Computed values

According to r2SCAN, KTi6O4N4 in #11 has an E<sub>f</sub> of -2.44 eV/atom.

At the r2SCAN level, Sc5ON4 in I4/m shows an E<sub>f</sub> of -2.46 eV/atom.

At the r²SCANh level, PdGe11O24 in P1 shows an E<sub>f</sub> of -1.67 eV/atom.

According to r2SCAN, NiW<sub>4</sub>S<sub>8</sub> in P-3m1 has an E<sub>f</sub> of -0.78 eV/atom.